DFT results

With r²SCAN, we obtain for AuCdGa [P6̄2m] a theoretical density of 11.03 g/cm^3, an energy relative to the most stable decomposition products of 51 meV atom⁻¹, a cohesive energy per atom of 2.60 eV atom⁻¹ and a D(EF) of 0.36 per eV per atom. Calculations on Ba₄Nb₂O₉ [P3̄m1] with r²SCAN yield a magnetization M of 0.00 μB/atom. With r²SCAN, we obtain for Ba₂YAlO₅ [P2₁/m] a volume of 16.1 Å³ per atom. Calculations on Mg₄Ni₃O₈ [I4/mmm] with r2SCAN+U+rVV10 yield a magnetization M of 0.00 μB/atom. Calculations on Tb₂Ir₂CuBe [C2/m] with PBEsol, harmonic yield a minimum PBEsol ω_opt at Γ (< 0 if imaginary) of 88 1/cm, a PBEsol maximum zone-center phonon frequency without the nonanalytic term of 394 1/cm, a PBEsol frequency of the softest cell-doubling mode (negative values denote imaginary modes) of 48 1/cm, a PBEsol frequency of the most unstable phonon mode (negative, or 0 if no mode is unstable) of 0 1/cm, a maximum phonon frequency (PBEsol) of 417 1/cm and a mean vibrational frequency calculated with the PBEsol functional of 162 1/cm. Calculations on Li₂PtBr₆ [P3̄1m] with HSE06+D3 yield a volume of 24.3 Å³ per atom. Calculations on KMgNiF₆ [P4₂/mmc] with r2SCAN+U yield a formation energy per atom of -2.79 eV atom⁻¹. With r²SCAN, we obtain for VMn2B3 [Cmcm] a magnetization M of 0.69 μB/atom. With r2SCAN+U, we obtain for Hg₂GeO₄ [Fddd] a magnetization M of 0.00 μB/atom. With r²SCAN, we obtain for Sc₃Ti₂Pt₃C [P6₃/mcm] (remark: the magnetic order is undecided) a magnetization M of 0.11 μB/atom. With GGA-PBEsol, we obtain for KBaTa2S6 [P-3m1] a volume of 23.1 Å³ per atom. With r2SCAN+rVV10, we obtain for CsSbClF3 [I-42m] a magnetization M of 0.00 μB/atom. With r²SCAN, we obtain for Cm₂O₂(CN₂) [P3̄m1] a theoretical density of 8.79 g/cm^3, an energy relative to the most stable decomposition products of -76 meV atom⁻¹ and a cohesive energy per atom of 6.53 eV atom⁻¹. With r²SCAN, we obtain for LuCuZn₃Te₅ [P3m1] an energy relative to the most stable decomposition products of 21 meV atom⁻¹. With r2SCAN+rVV10, we obtain for YBC₂N₂ [R3̄m] a volume of 14.7 Å³ per atom. Calculations on YMnZn [P6₃/mmc] with r²SCAN yield a formation energy per atom of -0.21 eV atom⁻¹.